DFT results

Al$_{2}$ScGaN$_{4}$ (Cm) | AM05 (remark: doubtful: it includes the strain energy of another functional's geometry) | enthalpy of formation: -1.26 eV/atom
RuB$_{2}$ (ruthenium diboride) (Pmmn) | DFT (r2SCAN) | maximum distance from Ru to its first-shell neighbors: 2.273 angstrom